Simulation summary

1. Sr₄As (space group Pm3̄m): LDA formation energy -0.5 eV per atom
2. Pd5AuIn2 (space group I4/mmm): r2SCAN resistivity from phonons at 300 K (in the basal plane) 10.20 μΩ cm, resistivity from phonons at 300 K (along c) 7.436 μΩ cm, electron-phonon coupling constant λ 0.162, electrons' mean free path at 300 K 19.02 nm